First-principles data

orthorhombic As1 P1 Rb2 Se6 [No. 44] was studied in DFT-r2SCAN, where its theoretical E_g equals 0.64 eV.
tetragonal Al5 As3 P2 [No. 119] (3 GPa) was studied in DFT-HSE06, where its theoretical E_g equals 2.06 eV.
Within DFT-PBEsol, monoclinic Ag1 Au3 Cu2 [No. 12] is found to have a theoretical E_g of 0.00 eV.
triclinic Al2 As1 In2 P2 Sb1 [No. 1] was studied in evGW0@r²SCAN, where its theoretical E_g equals 1.67 eV.